Simulation summary

Calculations on Co5Ir3 in C2/c with r²SCAN yield a volume of 12.2 Å³/atom.
Calculations on Ca5CuAg4 in P4/mmm with r²SCAN yield a volume of 24.4 Å³/atom.